Compound & System & Functional & Remark & Lower limit of the base-10 logarithm of the rate of uptake on TiN(100) relative to that on Si$_3$N$_4$ at 250 °C & Lower limit of the base-10 logarithm of the rate of uptake on TiN(100) relative to that on Si$_3$N$_4$ at 350 °C & Upper limit of the common logarithm of the ratio of the uptake rate on the (100) surface of TiN to that on Si$_3$N$_4$ at 250 °C & Upper limit of the common logarithm of the ratio of the uptake rate on the (100) surface of TiN to that on Si$_3$N$_4$ at 350 °C \\
\hline
bare TiN(100) substrate compared with an amorphous Si$_3$N$_4$ substrate exposing 4.3 NH$_2$ and 4.3 NH sites per nm² & initial uptake of bis(ethylcyclopentadienyl)ruthenium after the inhibitor trimethoxy(phenyl)silane (100 Pa; a layer with a one-molecule gap in each cell wherever it stays), precursor pressure of 10 Pa & transition-state theory on rev-vdW-DF2//r2SCAN+rVV10 (no better than guessing on published processes) & this method missed its lab check on sticking probabilities; first steps on ideal surfaces, not a film's selectivity; one patch of a glass that a learned potential made; the limits are for a further step that takes 1 s or no time; the slab has a lower form; this approach missed its lab check on selectivity; uptake on Si3N4 is rough; uptake on TiN(100) is rough & 12.1 & 10.2 & 15.2 & 12.9 \\